formula & space group & case & theory & remark & result \\
\hline
NbCrIr$_6$ & No. 123 & - & DFT (PBEsol) & - & average DOS within approximately ±0.2 eV of the Fermi level 0.661 states/eV per atom; spin polarization near E$_F$ 37.16 %; maximum atom-resolved spin moment 1.615 Bohr magnetons \\
In2Sb7 & P-31m & - & vdW-DF2 & - & heat of formation 0.21 eV per atom \\
C$_4$F$_6$ & No. 166 & +1% biaxial strain in the (0001) plane & SevenNet-l3i5+D3(BJ) (machine-learned potential) & - & frequency of the lowest Γ-point optical mode (negative values denote imaginary frequencies) -44.68 cm-1 \\
Y$_2$P & No. 129 & - & SCAN & doubtful: it includes the strain energy of another functional's geometry & heat of formation -1.07 eV per atom \\
V$_2$Co & No. 140 & - & HSE06 hybrid DFT & - & volume 12.2 Å3/atom \\
Cd2WNbN4 & #187 & - & MS-B86bl & - & average DOS within approximately ±0.2 eV of the Fermi level 0.351 states/eV per atom \\
HgGe$_2$O$_5$ & No. 2 & - & DFT (PBEsol) & - & average electron effective mass 0.24 m0 \\
gallium niobate & No. 1 & - & HSE06 hybrid DFT & - & calculated energy gap 4.12 eV \\